First-principles data

SevenNet-0 (machine-learned potential) run on MgBePb2P4 [I-4] finished: volume = 24.6 Å3/atom
DFT (r2SCAN) run on NbMo3W2CN5 [Pm] finished: volume = 10.3 Å3/atom
HSE06+D3 run on HfSnS4 [Pmc21] finished: volume = 23.4 Å3/atom
PET-OMAD-S (machine-learned potential) run on ordered AgTe0.5SSe0.5 [Cmc2_1] finished: volume = 25.7 Å3/atom
DFT-PBEsol run on ordered Ga0.2Al0.8P0.4Sb0.6 [Imm2] finished: volume = 25.4 Å3/atom
r2SCAN+D3(BJ) run on BrCl [Cmcm] finished: volume = 28.7 Å3/atom
rVV10 run on NbSnTe3Se [Pm] finished: volume = 30.4 Å3/atom
r2SCAN+D3(BJ) run on ZrTi2Sn2Se10 [C2/m] finished: volume = 24.6 Å3/atom
SevenNet-0 (machine-learned potential) run on Ba2CuAg3O4 [C2/m] finished: volume = 19.0 Å3/atom
DFT-PBEsol run on Ba2TlPCl2 [P-6m2] finished: volume = 33.3 Å3/atom
DFT-PBEsol run on RhAu8 [I4/mmm] finished: volume = 16.6 Å3/atom
DFT-PBEsol run on CuAgCdGeSe2Te2 [P1] finished: volume = 26.6 Å3/atom